{"formula": "ordered SnTe0.5Se1.5", "sg": "Pm", "case": "at 600 kelvin", "xc": "r2SCAN+rVV10", "frequency below which phonons contribute 50% of κ_L [cm⁻¹]": 42, "frequency below which phonons contribute 90% of κ_L [cm⁻¹]": 90}